We ran r2SCAN+rVV10 on the Ti-terminated Ti₃SiC₂ (0001)/Ag (111) interface and found that its work of separation is 3.22 J/m², its work of adhesion (at most twice the metal's surface energy) is 2.48 J/m², its contact angle is 0 degrees and its spacing is 2.43 Å.

We ran r2SCAN+rVV10 on rhombohedral LaAlO₃ (011̄2) (distorted by relaxation) grown on GdFeO3-type SrRuO₃ (010) (remark: an idealized interface; this method failed its lab check) and found that its inverse interface capacitance with relaxed ions is 1.7 m²/F and its added equivalent oxide thickness with relaxed ions is 0.6 Å.

When Ibam SiSe2(100) on Pbcm CaNb2O4(010) is calculated with r2SCAN+rVV10, the work of separation is 0.46 J/m², the shortest distance across is 3.02 Å and the interface dipole is 1.54 eV.

When the GaPO₄ (011̄2)/In (101) interface is calculated with r2SCAN+rVV10 (remark: this method failed a lab check: a work of adhesion's change between two substrates), the work of separation is 0.46 J/m², the work of adhesion (at most twice the metal's surface energy) is 0.46 J/m² and the contact angle is 96 degrees.

We ran dielectric-dependent PBE0 on amorphous SiO2 on InGaSb2 (remark: a learned potential made the glass; this method failed its lab check) and found that its calculated insulator gap is 9.830 eV.

When R-3m Ba2PCl(10-14) on Pn-3m Ag2O(100) is calculated with r2SCAN+rVV10 with HSE06 band edges, the valence offset (film less substrate) is 0.55 eV and the conduction offset (film less substrate) is 1.33 eV.

We ran r2SCAN+rVV10 on cubic Ni₃Ge (111) grown on face-centered cubic Pd (111) and found that its work of separation is 3.60 J/m², its shortest distance across is 2.37 Å and its contact potential is -0.20 eV.

When BAs (110) contacted by In is calculated with r²SCAN, the interface energy is 0.84 J/m².